Computed values

RbCrP2Se7 (space group C2); r²SCAN+rVV10; Se 4p-band center vs. VBM (occupied states): -2.38 eV
LaAg2MnCl8 (space group P-1); r²SCAN+U+rVV10; Mn 3d-band center vs. VBM (occupied states): -4.04 eV; number of electrons in occupied 3p states per Cl atom: 5.5; Cl 3p-band center vs. VBM (occupied states): -2.55 eV
ordered K1.5Li0.5PaS3 (space group C2/m); r²SCAN+rVV10; S 3p-band center vs. VBM (occupied states): -3.38 eV
Na2Ag2ThS4 (space group C2/m); r2SCAN meta-GGA; S 3p-band center vs. VBM (occupied states): -2.21 eV
Rb2UI2Cl4 (space group I4/mmm); r²SCAN+U; I 5p-band center vs. VBM (occupied states): -1.17 eV; number of electrons in occupied 3p states per Cl atom: 5.4; Cl 3p-band center vs. VBM (occupied states): -2.50 eV
LaZn3Sb3 (space group P63/mmc); r²SCAN+rVV10; Sb 5s-band center vs. VBM (occupied states): -9.74 eV; number of electrons in occupied 5p states per Sb atom: 4.3; Sb 5p-band center vs. VBM (occupied states): -2.80 eV
KPbInCl4 (space group I4mm); r²SCAN+rVV10; In 5s-band center vs. VBM (occupied states): -2.53 eV; number of electrons in occupied 5p states per In atom: 0.7; number of electrons in occupied 3p states per Cl atom: 5.6; Cl 3p-band center vs. VBM (occupied states): -2.38 eV
Rb3Sc2UTe6 (space group C2/m); r²SCAN+rVV10; U 5f-band center vs. VBM (occupied states): -0.19 eV; number of electrons in occupied 5s states per Te atom: 1.7; Te 5s-band center vs. VBM (occupied states): -11.22 eV; number of electrons in occupied 5p states per Te atom: 4.8; Te 5p-band center vs. VBM (occupied states): -2.85 eV